Calculated properties

NaBaTaNbO5N [P4mm]; DD-r2SCANH with spin-orbit coupling; calculated E$_{g}$ 2.77 eV
Ga$_{2}$Al$_{3}$SeI$_{9}$ [R$\bar{3}$]; HSE; calculated E$_{g}$ 4.05 eV
HfPt$_{2}$Be$_{8}$ [R3m]; GGA-PBEsol; calculated E$_{g}$ 0.33 eV
Al$_{4}$Rh$_{2}$O$_{9}$ [P6$_{3}$22]; HSE; calculated E$_{g}$ 4.19 eV